DFT results

[HSE06 ΔSCF on r²SCAN+rVV10 geometries] clean a-InGaZnO4 slab, Cl atom (bonded to Al, and to In of the surface) of intact adsorbed AlCl3, areal coverage of 0.86 per square nanometer (remark: its lab check passed, but had no case like this; one small patch, and a learned potential made the glass): core-level Cl 2p3/2 binding energy (from the vacuum level of the adsorbate-free surface, calibrated to one measured line) = 204.79 eV
[r²SCAN+rVV10] amorphous SiO2 with a surface OH density of 4.1 nm⁻², band of the rock of CH2 bonded to C and N (mixed with the rock of CH3 bonded to C; 2 modes per cell) at the reacting site after the step O-H* + O-Hf(NEtMe)3* → (O)2Hf(NEtMe)2* + HNEtMe (earlier: Hf(NEtMe)4 binds at O-H and loses NEtMe as HNEtMe), A_cell = 1.5 nm² (remark: such values missed their lab check in r2SCAN+rVV10; one small patch, and a learned potential made the glass; the product may have lower forms): harmonic wavenumber (intensity-weighted mean) = 801 cm-1, harmonic wavenumber with D in place of H = 592 cm-1
[ωB97M-V/C-PCM//B3LYP-D4] the aqueous cleavage of the Ge-H bond of Ge(GeH3)2(SiH3)-H (a cluster model of SiGe) by HF2⁻, 3 further explicit waters, etchant at 1 mol/L, direct path with no adduct (remark: this method missed its lab check; the change with temperature is unreliable; ωB97M-V's barriers for Ge and SiGe are far above those from measured etch rates): log10 of the Eyring rate per bond in s⁻¹ (80 °C, 1 mol/L of etchant) = -9.5
[B2GP-PLYP-D3(BJ)//ωB97X-D3(BJ)] gas-phase dissociative ionization e⁻ + Ru(cod)(CO)3 → Ru(CO)3 + cod⁺ + 2 e⁻, cod: 1,5-cyclooctadiene (remark: not checked against measurements): thermochemical threshold energy at 0 K = 11.26 eV
[r²SCAN+rVV10] hydroxylated monoclinic ZrO2(-111), with 4.5 bridging OH per nm², reaction [C4H8O]H* + HfCl4 → [C4H8O]HfCl3* + HCl at a full inhibitor layer of butanal (bound by butanal + H* → C4H9O*; 3.0 per nm²), 1.33 nm² cell (remark: not checked against measurements; the separated products may be too high): reaction energy (from the separated reactants to the separated products) = -1.39 eV
[rev-vdW-DF2] WOCl4(a) + SiH3(a) → WOCl3(a) + SiH3Cl(a) on a W(110) surface: W-Cl distance in the transition state (breaking bond) = 3.75 Å, Cl-Si distance in the transition state (forming bond) = 2.12 Å, magnitude of the transition state's imaginary frequency (rigid slab) = 54 cm-1, net Bader charge on the adsorbate in the transition state = -1.86 e, zero-point correction to the forward barrier = 0.02 eV
[harmonic transition-state theory on RPBE//rev-vdW-DF2] reaction Co(Me-amd)* → Co(CH3NC(CH3)NCH2)* + H* on Co/Si-terminated CoSi(100), Me-amd: N,N'-dimethylacetamidinate (remark: the barrier may be too low, as DFT didn't follow the whole path): log10 of the forward rate constant in s⁻¹ (200 °C) = 9.4, log10 of the forward rate constant in s⁻¹ (300 °C) = 10.2, log10 of the forward rate constant in s⁻¹ (400 °C) = 10.8
[HSE06+rVV10 on r²SCAN+rVV10 geometries] single Mo atom on free-standing monolayer 1H-WS2 with one S of the top layer substituted by O (remark: not checked against measurements; from below, a trap on the path costs more to leave; assumes that the spin changes freely): barrier to pass through the sheet from where it lands (from above) = 3.23 eV, barrier to pass through the sheet from where it lands (from below) = 2.87 eV
[r²SCAN+rVV10] one iron atom on an unsupported InSe monolayer with one selenium vacancy on the upper side, adsorption minimum, atom coming from beneath the sheet: Bader charge of Fe = 0.64 e, Hirshfeld moment of Fe = 2.98 μB, net spin moment = 4 μB, shortest Fe-Se distance = 2.33 Å, shortest Fe-In distance = 2.60 Å
[rev-vdW-DF2] surface-bound Al(CH3)3I on aluminum-terminated Al3Ti(110): shortest bond from adsorbate I to surface Al = 2.74 Å, longest Al-C bond length within the adsorbate = 2.04 Å, Al-I bond length within the adsorbate = 2.87 Å
[r²SCAN ΔSCF on r²SCAN+rVV10 geometries] H-terminated Si(100)-(2×1) (one H per dimer atom), Cl atom (bonded to Si of the surface) of reacted PCl3 (split into Cl2P (on Si) and Cl (on Si)), areal coverage of 0.85 per square nanometer (remark: its lab check passed, but had no case like this; other products may be lower): core-level Cl 2p3/2 binding energy (from the vacuum level of the adsorbate-free surface, calibrated to one measured line) = 203.95 eV
[r2SCAN] Mg solute at the Σ9(114)[1-10] STGB in bcc Mo, X_Mo substitutional at the GB, distance to GB plane 2.1 Å, one X atom per 0.84 nm² (remark: this method missed its lab check): segregation energy from a substitutional site in bulk Mo (negative if bound) = -0.10 eV
[r2SCAN] a-InGaZnO (In:Ga:Zn = 1:2:1), O atom (neighbours Ga at 1.82 Å (which has 4 O), In at 2.21 Å (4 O), In at 2.24 Å (6 O); 4.9 Å from the defect) at an O vacancy holding one H (charge 0; as H on metal; the missing O was bonded to 1 In and 2 Ga; nearest metals Ga at 1.9 Å, Ga at 1.9 Å, Zn at 3.0 Å, Ga at 3.1 Å and Ga at 3.2 Å) (remark: not checked against measurements; a learned potential made the glass; this form is never the stable one in HSE06): isotropic ¹⁷O hyperfine coupling = -61.0 MHz, principal ¹⁷O hyperfine value (smallest in size) = -51.5 MHz, principal ¹⁷O hyperfine value (middle in size) = -51.7 MHz, principal ¹⁷O hyperfine value (largest in size) = -79.7 MHz
[PBE0-D3(BJ)//ωB97X-D3(BJ)] gas-phase dissociative ionization e⁻ + HfCpF → HfF + Cp⁺ + 2 e⁻ (remark: not checked against measurements): thermochemical threshold energy at 0 K = 12.59 eV
[RPBE on rescaled r²SCAN geometries] ruthenium aluminide [No. 221], bound P–vacancy pair, with the vacancy on the Ru site,, 7 Ru and 4 Al neighbouring P, after migration of one Al from its own sublattice to that of Ru (remark: not checked against measurements): binding energy of interstitial P to the vacancy (positive if they attract, without zero-point energy) = 4.31 eV, binding energy of interstitial P to the vacancy (positive if they attract, with zero-point energy from r2SCAN) = 4.35 eV
[ωB97M-V/SMD//B3LYP-D4] second intermediate in the aqueous cleavage of the Si-Si bond of Si(OH)3-SiH3 (a cluster model of silicon) by F⁻, 6 further explicit waters, etchant at 1 mol/L, associative path; at this point: with the bond broken and a new group on the center: intrinsic atomic orbital charge on the central Si = 1.98 e, intrinsic atomic orbital charge on the leaving Si = -0.23 e, Si-F Wiberg bond order (new bond) = 0.61
[transition-state theory on r²SCAN+rVV10] Ru (0001), bare, tetrakis(dimethylamido)hafnium adsorbed on a full inhibitor layer of thiophene (bound by thiophene → C4H4S*; 2.5 per nm²), 10 Pa gas pressure, 1.57 nm² cell (remark: not checked against measurements; with estimated vibrations): log10 of the equilibrium fractional coverage by the intact molecule, ignoring reactions (250 °C) = -8.7
[harmonic transition-state theory on RPBE//rev-vdW-DF2] reaction Al(Me-amd)(CH3)2* → Al(Me-amd)(CH3)* + CH3* on Cu(111), Me-amd: N,N'-dimethylacetamidinate: log10 of the backward rate constant in s⁻¹ (300 °C, per site at unit coverages) = 4.6, log10 of the reaction probability per collision from the gas (300 °C) = -19.6
[r²SCAN+rVV10] single Pt atom on freestanding 1H-MoSe2 monolayer with one Se vacancy in the top Se layer, binding site reached from above, in-plane periodic sheet, 80 atoms per cell excluding the adatom: highest filled level relative to the vacuum (on the atom's side) = -5.49 eV, lowest empty level relative to the vacuum (on the atom's side) = -4.16 eV
[optB88-vdW//rev-vdW-DF2] CH2OH* → HCHO* + H* on the Sc/Si-terminated ScSi(010) surface (lattice constants c < a < b) (remark: the same calculation in rev-vdW-DF2 missed its lab check): activation barrier from the adsorbed reactant = 0.72 eV
[r²SCAN+rVV10] (0001) LaF3, top La atom (originally bonded to 9 F) carrying 3 H (the surface has 3 F fewer), A = 1.33 nm² per surface cell: Bader charge of the La atom = 2.21 e, total Bader charge of the ligands = -1.84 e, outward displacement of the La atom = -0.07 Å, length of the La atom's shortest bond to the surface = 2.40 Å, number of the La atom's remaining bonds to the surface = 6
[scalar-relativistic PBE0] an isolated pair of neutral Ne and Sn atoms, lowest electronic state found, head-on collision, by centre-of-mass energy (remark: not checked against measurements): distance of closest approach (at 1000 eV) = 0.4978 Å, distance of closest approach (at 3000 eV) = 0.3282 Å
[r²SCAN + Landauer transport] structure with 4 atomic layers of bcc molybdenum (110) sandwiched between fcc rhodium (111) leads, stack listed bottom to top, 6:5:6 surface unit cells, maximum strain 3%, twist between close-packed rows of successive crystals 19° then 19°, leads twinned (remark: this method missed its lab check on sharp joins of pure metals; an idealized interface; it has moments that may be an artifact; a lower structure may exist): specific resistance = 1.62 fΩ m², mean electron reflection probability = 78.4 %, Landauer conductance per area = 0.4846 ×10¹⁵ S/m²
[PBEsol] aluminum (1 1 1) surface [No. 225], without surface reconstruction (remark: not checked against measurements): surface energy = 0.97 J/m2; vs experiment: Al (fcc, Fm-3m): mean surface energy 1.169 J/m² (polycrystal, ultrasonic measurement)
[HSE06 on r²SCAN geometries] a-InGaZnO (In:Ga:Zn = 1:4:1), Ga atom (bonded to 4 O; 3.35 Å from the defect) at an O vacancy holding two H (charge 0; as two H on metals; the missing O was bonded to 1 In and 2 Ga; nearest metals Ga at 2.1 Å, Ga at 2.4 Å, In at 2.5 Å, Ga at 2.9 Å and Ga at 3.3 Å) (remark: such values missed their lab check; a learned potential made the glass; the sign means little, as η is near 1): quadrupole coupling C_Q of ⁷¹Ga = 18.6 MHz
[r²SCAN with semicore states] a-InGaZnO (In:Ga:Zn = 5:1:6), O atom (bonded to 2 In and 2 Zn at 1.94 to 2.16 Å), quenched sample no. 2, free of defects (remark: such values missed their lab check; a learned potential made the glass): quadrupole coupling C_Q of ¹⁷O = -1.54 MHz
[DD-PBE0 on HSE06 geometries] 4H-silicon carbide, Ti_Si–Va_Si pair, 4H polytype, charge -2, spin 1, on the hexagonal site of Si and the quasi-cubic site of Si, about Cs symmetry, nucleus: C with 3 Si at 1.84 Å, 3.33 Å from the atom with the most spin: isotropic ¹³C hyperfine coupling a = 53.6 MHz, axial ¹³C hyperfine coupling b (A∥ = a + 2b) = 22.7 MHz, net spin on the atom (in its Voronoi cell) = 0.514 electrons
[r²SCAN on PBEsol geometries] rhodium metal [No. 225], random distribution of interstitial boron, defect-to-lattice-site ratio 2.9:100: rough share of the projected density of states at the Fermi level (on Rh) = 100 %, rough share of the projected density of states at the Fermi level (on B) = 0.0 %
[RPBE//r²SCAN+rVV10] disordered RuO2/Ru(0001) with 3.8 OH nm⁻², a stand-in for ruthenium's native oxide, reaction aniline → NHPh* + H* (by N-H scission), slab cell with a surface area of 1.57 nm² (remark: not checked against measurements; its electronic state is in doubt; one patch of a glass that a learned potential made): reaction energy (from the separated reactants to the adsorbed products, with the surface annealed) = 0.61 eV
[HSE06] polar orthorhombic (Pca21) Hf0.5Zr0.5O2 with uncompensated vacancies on 3.12% of the O sites, stress-free, one quasi-random Hf16Zr16O62 cell (remark: not checked against measurements): lattice constant a = 5.251 Å, lattice constant b = 5.047 Å, lattice constant c = 5.057 Å
[PBEsol] interstitial H at the coincidence interface of Si-terminated CoSi2(111) with N-terminated wurtzite AlN(000-1), A = 1.10 nm² per solute, coincidence lattice of 9:13 surface meshes, azimuthal rotation 13.9°, AlN strained by 0.7% and 0.7% (remark: the same calculation in r2SCAN missed its lab check; an idealized interface, with no sites tried inside the AlN; the conductor would break within itself first; includes a transfer of charge that parted faces wouldn't have): Rice-Wang change in the work of separation per solute atom (negative if embrittling) (solute on the AlN fracture surface) = -2.32 eV
[r2SCAN] interstitial oxygen in amorphous indium zinc oxide (In:Zn = 1:3), charge -2, as an oxide ion, with O bonded to Zn at 1.93 Å, Zn at 1.98 Å, Zn at 2.00 Å, Zn at 2.12 Å (remark: a learned potential made the glass): highest harmonic wavenumber of the defect's atoms, with the host held = 486 cm-1, Bader charge of that O = -1.27 e